DFT results

[LAK ΔSCF on r2SCAN geometries] amorphous indium gallium zinc oxide with an atomic ratio of In:Ga:Zn = 5:1:3, In atom (with a share of the trapped electrons; neighbours O at 2.17, 2.21, 2.30, 2.34 and 2.39 Å; nearest metal Zn at 3.11 Å; 2.78 Å from the defect) at interstitial H (charge -1; as a hydroxyl; nearest metals Zn at 2.4 Å, In at 2.6 Å, In at 2.7 Å, In at 2.7 Å and In at 2.8 Å) (remark: not checked against measurements; a learned potential made the glass; it may ionize in a larger cell; metals trap two of the electrons, and in HSE06 such forms are almost never as stable as charge +1; without the cell's charged background, about 0.2 eV higher per unit of positive charge): core-level In 3d binding-energy shift (relative to its element's mean in the defect-free film) = -0.11 eV